Task: estimate the DD-r2SCAN result for a rhenium-on-silicon substitution in α-quartz silica (total magnetic moment 4 μB for q = -1 and 3 μB for q = -2, metastable configuration at q = -1) (remark: a lower electronic state was found; one vibration describes it poorly; such values missed their lab check).
Answer: Huang Rhys factor (charge -1, from the geometry of charge -2) 96, effective phonon energy (charge -1, along the -1/-2 configuration coordinate) 36 meV, Huang Rhys factor (charge -2, from the geometry of charge -1) 53, effective phonon energy (charge -2, along the -1/-2 configuration coordinate) 44 meV and emission width at 0 K (hole capture at charge -2) 0.53 eV

Task: estimate the HSE result for a hydrogen interstitial defect next to a strontium-on-hafnium substitution in monoclinic hafnium oxide [P2_1/c, no. 14] (net spin moment: 1 μB for charge -2, 0 μB for charge -3) (remark: one charge is never the lowest (negative U); the pair isn't bound at some charges; one vibration describes it poorly; such values missed their lab check).
Answer: Huang Rhys factor (charge -2, from the geometry of charge -3) 59, effective phonon energy (charge -2, along the -2/-3 configuration coordinate) 24 meV, Huang Rhys factor (charge -3, from the geometry of charge -2) 67 and effective phonon energy (charge -3, along the -2/-3 configuration coordinate) 31 meV

Q: What does HISS give for a silicon interstitial next to a substitutional tin dopant in diamond cubic silicon (total magnetic moment 1 μB for q = +1 and 0 μB for q = 0, metastable configuration at q = +1) (remark: one charge is never the lowest (negative U); it has rearranged away from the named sites; the pair isn't bound at some charges; one vibration describes it poorly; such values missed their lab check)?
A: The Huang Rhys factor (charge +1, from the geometry of charge 0) is 18, the effective phonon energy (charge +1, along the +1/0 configuration coordinate) is 31 meV, the Huang Rhys factor (charge 0, from the geometry of charge +1) is 13, the effective phonon energy (charge 0, along the +1/0 configuration coordinate) is 21 meV and the emission width at 0 K (hole capture at charge 0) is 0.09 eV.

Q: What does HISS give for Si on N's site in wurtzite AlN [P63mc] (net spin 0 μB at charge +5 and 1 μB at charge +4, in a metastable form at charge +4) (remark: the same atoms are lower as another defect; it has rearranged away from the named sites; one charge is never the lowest (negative U); an unsure charge correction; one vibration describes it poorly; such values missed their lab check)?
A: The Huang Rhys factor (charge +5, from the geometry of charge +4) is 48, the effective phonon energy (charge +5, along the +5/+4 configuration coordinate) is 45 meV, the Huang Rhys factor (charge +4, from the geometry of charge +5) is 54 and the effective phonon energy (charge +4, along the +5/+4 configuration coordinate) is 27 meV.

Q: What does r²SCAN give for a lead-on-silicon substitution in β-silicon nitride (net spin moment: 1 μB for charge -1, 0 μB for charge -2) (remark: one charge is never the lowest (negative U); it has rearranged away from the named sites; one vibration describes it poorly; such values missed their lab check)?
A: The Huang Rhys factor (charge -1, from the geometry of charge -2) is 26, the effective phonon energy (charge -1, along the -1/-2 configuration coordinate) is 19 meV, the Huang Rhys factor (charge -2, from the geometry of charge -1) is 180 and the effective phonon energy (charge -2, along the -1/-2 configuration coordinate) is 15 meV.

Task: estimate the HISS result for a vacancy of O next to interstitial H in β-Ga2O3 [C2/m] (on the O site with 3 Ga neighbours at a mean 1.91 Å, net spin 0 μB at charge +3 and 1 μB at charge +2, in a metastable form at charge +3) (remark: it has rearranged away from the named sites; one charge is never the lowest (negative U); the pair isn't bound at some charges; one vibration describes it poorly; from an extrapolated curve; such values missed their lab check).
Answer: Huang Rhys factor (charge +2, from the geometry of charge +3) 55

Task: estimate the r²SCAN result for a silver interstitial defect in 4H-silicon carbide (net spin moment: 0 μB for charge +1, 1 μB for charge 0) (remark: one charge is never the lowest (negative U); one vibration describes it poorly; from an extrapolated curve; such values missed their lab check).
Answer: Huang Rhys factor (charge 0, from the geometry of charge +1) 60

Q: What does r²SCAN give for a hydrogen interstitial defect in corundum (alumina) (net spin moment: 0 μB for charge +1, 1 μB for charge 0) (remark: one charge is never the lowest (negative U); one vibration describes it poorly; from an extrapolated curve; such values missed their lab check)?
A: The Huang Rhys factor (charge 0, from the geometry of charge +1) is 56.

Q: What does HISS give for a fluorine interstitial defect next to the vacancy in germanium-I (net spin moment: 2 μB for charge -1, 1 μB for charge -2) (remark: the spin is unsure; one vibration describes it poorly; such values missed their lab check)?
A: The Huang Rhys factor (charge -1, from the geometry of charge -2) is 17, the effective phonon energy (charge -1, along the -1/-2 configuration coordinate) is 9 meV, the Huang Rhys factor (charge -2, from the geometry of charge -1) is 14, the effective phonon energy (charge -2, along the -1/-2 configuration coordinate) is 11 meV and the emission width at 0 K (hole capture at charge -2) is 0.06 eV.

Task: estimate the DD-r2SCAN result for a phosphorus-on-oxygen substitution in magnesium oxide (MgO) [Fm-3m, no. 225] (net spin moment: 1 μB for charge +2, 2 μB for charge +1) (remark: one charge is never the lowest (negative U); a lower electronic state was found; one vibration describes it poorly; such values missed their lab check).
Answer: Huang Rhys factor (charge +2, from the geometry of charge +1) 25, effective phonon energy (charge +2, along the +2/+1 configuration coordinate) 75 meV, Huang Rhys factor (charge +1, from the geometry of charge +2) 87, effective phonon energy (charge +1, along the +2/+1 configuration coordinate) 38 meV and emission width at 0 K (electron capture at charge +2) 0.70 eV

Q: What does DD-r2SCAN give for a sulfur-on-oxygen substitution in IGZO (InGaZnO4) [P2/m, no. 10] (with an ordered cation distribution, O site with local environment 2 Ga + 2 Zn, mean neighbour distance 2.03 Å, net spin moment 0 μB when the charge is +2 and 1 μB when it is +1, in a metastable geometry when it is +2) (remark: one charge is never the lowest (negative U); a lower electronic state was found; one vibration describes it poorly; such values missed their lab check)?
A: The Huang Rhys factor (charge +2, from the geometry of charge +1) is 49, the effective phonon energy (charge +2, along the +2/+1 configuration coordinate) is 38 meV and the effective phonon energy (charge +1, along the +2/+1 configuration coordinate) is 22 meV.

Q: What does r²SCAN give for an antimony-on-gallium substitution in wurtzite gallium nitride [P6_3mc, no. 186] (net spin moment: 1 μB for charge +1, 0 μB for charge 0) (remark: one vibration describes it poorly; from an extrapolated curve; such values missed their lab check)?
A: The Huang Rhys factor (charge 0, from the geometry of charge +1) is 15.

Q: What does r²SCAN give for a ruthenium-on-zirconium substitution in monoclinic zirconia (net spin moment: 0 μB for charge -2, 1 μB for charge -3) (remark: a lower electronic state was found; one charge is never the lowest (negative U); one vibration describes it poorly; one charge would lose its carrier to a band; such values missed their lab check)?
A: The Huang Rhys factor (charge -2, from the geometry of charge -3) is 75, the effective phonon energy (charge -2, along the -2/-3 configuration coordinate) is 26 meV and the effective phonon energy (charge -3, along the -2/-3 configuration coordinate) is 24 meV.